Calculated properties

Within RPBE at r2SCAN's lattice, Zn on Cu's site next to interstitial H in Cu2O (Pn-3m) (charge 0, C1 but nearly Cs symmetry, local vibrational mode: the 2nd highest of 3) (remark: the structure may be metastable in r2SCAN) is found to have a harmonic wavenumber of 757 cm-1. An In atom (neighbours O at 2.06, 2.10 and 2.10 Å; H at 1.68 Å; nearest metal Ga at 3.39 Å; 1.68 Å from the defect) at interstitial H (charge -1; as H on metal; nearest metals In at 1.7 Å, Ga at 2.7 Å, In at 2.8 Å, Ga at 2.8 Å and Ga at 3.4 Å) in amorphous In-Ga oxide (In:Ga = 1:1) was studied in r2SCAN (remark: not checked against measurements; a learned potential made the glass; usually not the lowest form at this charge; without the cell's charged background, about 0.2 eV higher per unit of positive charge; with the core hole its sign may differ), where its initial-state In 1s binding-energy shift (relative to its element's mean in the defect-free film) equals 0.46 eV and its initial-state In 1s binding-energy shift (relative to the same atom without the defect) equals -0.28 eV.